{"formula": "free-standing (100) film of 2 cation layers cut from body-centred tetragonal (P42/mnm) AlN", "case": "indexed on a 5.3 × 5.3 × 3.1 Å cell, bare", "xc": "r2SCAN+rVV10", "remark": "not checked against measurements; the film left that phase as it relaxed, and what it became depends on the search", "half the slab's total excess 2D stress along the 3.10 Å lattice vector (tensile positive) [N/m]": -6.05, "surface excess stress per side of the slab, at right angles to the 3.10 Å cell axis (negative if compressive) [N/m]": -6.98, "abs. excess shear stress (per face, along the 3.10 Å cell axis) [N/m]": 0.00}